## a-InGaZnO₄ obtained at a quenching rate of 270 K ps⁻¹, O atom (bonded to 2 In and 2 Zn at 1.98 to 2.26 Å), defect-free, melt-quenched sample 2
LAK on r2SCAN geometries results
remark: such values missed their lab check; a learned potential made the glass
quadrupole coupling C_Q of ¹⁷O: 3.22 MHz

## amorphous In-Ga-Zn oxide (In:Ga:Zn = 2:1:1), O atom (bonded to 2 In and 2 Zn; 3.17 Å from the defect) at an O vacancy holding one H (charge +1; as H on metal; the missing O was bonded to 2 In and 2 Zn; nearest metals Zn at 2.0 Å, In at 2.2 Å, In at 2.2 Å, Zn at 2.5 Å and Zn at 3.5 Å)
HSE06 on r2SCAN geometries results
remark: such values missed their lab check; a learned potential made the glass
quadrupole coupling C_Q of ¹⁷O: 1.28 MHz

## amorphous In-Zn mixed oxide with a molar In-to-Zn ratio of 1:2, O atom (bonded to 2 In and 2 Zn; to 3 In and 2 Zn without the defect; 3.41 Å from the defect) at an O vacancy (charge +2; the missing O was bonded to 4 In; nearest metals In at 2.4 Å, In at 2.4 Å, In at 2.5 Å, In at 2.7 Å and Zn at 3.0 Å)
LAK on r2SCAN geometries results
remark: such values missed their lab check; a learned potential made the glass; the structure isn't a minimum in HSE06
quadrupole coupling C_Q of ¹⁷O: -1.51 MHz

## amorphous In-Ga-Zn oxide (In:Ga:Zn = 1:4:1), O atom (bonded to 1 In and 2 Ga; 3.27 Å from the defect) at an O vacancy (charge +2; the missing O was bonded to 1 In and 2 Ga; nearest metals Ga at 2.4 Å, In at 2.5 Å, Ga at 2.9 Å, Ga at 2.9 Å and Ga at 3.3 Å)
LAK on r2SCAN geometries results
remark: such values missed their lab check; a learned potential made the glass
quadrupole coupling C_Q of ¹⁷O: 4.90 MHz

## amorphous In-Ga-Zn oxide (In:Ga:Zn = 2:1:3), O atom (bonded to 1 In, 1 Ga and 2 Zn; 3.32 Å from the defect) at an O vacancy holding one H (charge -1; as H on metal; the missing O was bonded to 1 In, 1 Ga and 2 Zn; nearest metals In at 1.9 Å, Ga at 1.9 Å, Zn at 2.4 Å, Zn at 2.4 Å and Zn at 3.4 Å)
HSE06 on r2SCAN geometries results
remark: such values missed their lab check; a learned potential made the glass; it may ionize in a larger cell; metals trap two of the electrons, and in HSE06 such forms are almost never as stable as charge +1
quadrupole coupling C_Q of ¹⁷O: 2.13 MHz

## amorphous In-Ga-Zn oxide (In:Ga:Zn = 1:2:1), O atom (bonded to 2 In, 1 Ga and 1 Zn; to 1 In, 1 Ga and 1 Zn without the defect; 2.68 Å from the defect) at an O vacancy holding two H (charge 0; as two H on metals; the missing O was bonded to 3 In; nearest metals In at 2.1 Å, In at 2.1 Å, In at 2.1 Å, Ga at 3.2 Å and Zn at 3.7 Å)
r²SCAN results
remark: such values missed their lab check; a learned potential made the glass
quadrupole coupling C_Q of ¹⁷O: -1.37 MHz
field-gradient asymmetry η: 0.87

## amorphous In-Ga-Zn oxide (In:Ga:Zn = 2:2:1), O atom (bonded to 2 In and 1 Ga at 1.89 to 2.09 Å), defect-free, quenched sample 6
HSE06 on r2SCAN geometries results
remark: such values missed their lab check; a learned potential made the glass
quadrupole coupling C_Q of ¹⁷O: 4.91 MHz

## amorphous In-Zn mixed oxide with a molar In-to-Zn ratio of 1:3, O atom (bonded to 1 In and 3 Zn at 1.93 to 2.21 Å), defect-free, melt-quenched sample 3
r²SCAN results
remark: such values missed their lab check; a learned potential made the glass
quadrupole coupling C_Q of ¹⁷O: 2.35 MHz
field-gradient asymmetry η: 0.25